Computed values

At the DFT (LDA) level, Ba2BiTaO6 [C2/m] shows a ΔH_f of -2.9 eV per atom.